LiAgNpCl6 (P-31c) was studied in r²SCAN+rVV10, where its nearest-neighbour Li–Cl distance equals 2.55 angstrom, its nearest-neighbour Np–Cl distance equals 2.61 angstrom and its nearest-neighbour Ag–Cl distance equals 2.72 angstrom.
V(PO4)(OH) (P-1) was studied in r²SCAN+U, where its nearest-neighbour H–O distance equals 0.98 angstrom, its nearest-neighbour P–O distance equals 1.52 angstrom and its nearest-neighbour V–O distance equals 1.87 angstrom.
BaBi2 (Cmcm) was studied in r²SCAN+rVV10, where its distance between nearest bismuth atoms equals 3.10 angstrom and its nearest-neighbour Ba–Bi distance equals 3.56 angstrom.
Within DFT-r2SCAN, V6CoAl (Pm-3) is found to have a distance between nearest vanadium atoms of 2.28 angstrom, a nearest-neighbour V–Co distance of 2.61 angstrom and a nearest-neighbour V–Al distance of 2.64 angstrom.
Within DFT-r2SCAN, K2IrF6 (P-3m1) is found to have a nearest-neighbour Ir–F distance of 1.95 angstrom and a nearest-neighbour K–F distance of 2.79 angstrom.
Within r²SCAN+U, MnGeTeO6 (P-31c) is found to have a nearest-neighbour Ge–O distance of 1.90 angstrom, a nearest-neighbour Te–O distance of 1.93 angstrom and a nearest-neighbour Mn–O distance of 2.24 angstrom.
CrSn2V3(PO4)6 (P1) was studied in r²SCAN+U, where its nearest-neighbour P–O distance equals 1.50 angstrom, its nearest-neighbour V–O distance equals 1.82 angstrom, its nearest-neighbour Cr–O distance equals 1.92 angstrom and its nearest-neighbour Sn–O distance equals 2.25 angstrom.
Within r²SCAN+rVV10, KGe3As3 (Pnma) is found to have a nearest-neighbour Ge–As distance of 2.41 angstrom and a nearest-neighbour K–As distance of 3.31 angstrom.